{"compound": "silicon (100) surface, initially bare with p(2×2) buckled dimers, after adsorption of 1.7 × 10¹⁴ HBr molecules/cm²", "system": "removal of one surface atom as SiBr2(g), 1.18 nm² cell", "method": "rev-vdW-DF2//r2SCAN+rVV10", "remark": "not checked against measurements; an upper bound", "removal energy at the easiest site found, with any ligands taken from the surface [eV]": 5.24}